Computed values

Ga_Si near the Si3N4/GaN heterointerface on the polar faces (5.6 Å into the amorphous Si3N4 from interface 1, the Ga face, (0001), of GaN against Si3N4, at a site bonded to 4 N) was studied in r2SCAN (remark: one site in one model; a metastable level in HSE06; the glass itself may hold the carrier; includes a wider rearrangement of the stack; involves a charge at which the stack's own anions bond to each other; its depth differs with its charge; the same calculation in HSE06 missed its lab check), where its thermodynamic charge-state transition energy (+1/0) from the valence band top of GaN equals 0.91 eV.

an O vacancy with added H near the interface of SiO2 on the polar faces of GaN (2.5 Å into the amorphous SiO2 from interface 1, the Ga face, (0001), of GaN against SiO2) was studied in r2SCAN (remark: one site in one model; one charge is only metastable; the passivant doesn't stay bonded at the defect; the same calculation in HSE06 missed its lab check), where its thermodynamic charge-state transition energy (+1/0) from the valence band top of GaN equals 2.45 eV.